DFT results

Crystal	Case	Theory	Remark	Segregation energy from an interstitial site in bulk TiSi2 (negative if bound) (most stable site) [eV]
interstitial B at the (131) twin boundary in C54 TiSi2	one solute atom per 0.73 nm², with a the shortest axis and c the longest	PBEsol	not checked against measurements	-0.28
interstitial O at the metastable form of the coincidence interface of C54 TiSi2(001) with N-terminated TiN(111)	interfacial area of 1.38 nm² per solute, 7:19 surface-cell matching, rotated 4.2°, strains of -3.1% and -3.6% applied to TiN, a the shortest and c the longest lattice axis	RPBE	not checked against measurements; an idealized interface, with no sites tried inside the TiN; the clean interface may be only metastable	-2.54